DFT results

Ir2SiGe3 in Pm was studied in r2SCAN meta-GGA, where its energy of formation equals -0.28 eV/atom.

Within r2SCAN meta-GGA, KTl₂InBr₄ in P2/m (-1.6% biaxial strain parallel to (100)) (remark: without LO-TO splitting) is found to have a top optical phonon of 122 cm-1.

BeAg₂GeTe₃Se in P1 was studied in HSE06 hybrid DFT, where its mean electron mass equals 0.29 m_e.

MgMoN2 in P63/mmc (+2% uniaxial strain along [0001]) was studied in GGA-PBEsol (remark: without LO-TO splitting), where its top optical phonon equals 766 cm-1.

Within r²SCAN+SOC, TaGaF₆ in Fm-3m is found to have a volume of 23.2 Å³/atom.

Mg₃AuN in Pm-3m was studied in GGA-PBEsol (remark: without LO-TO splitting), where its top optical phonon equals 527 cm-1.

Within HSE06 hybrid DFT, LiFeO2 in C2/m is found to have a net moment of 1.25 μB/atom.

MgSnS₃ in R-3 was studied in rVV10, where its energy of formation equals -0.91 eV/atom.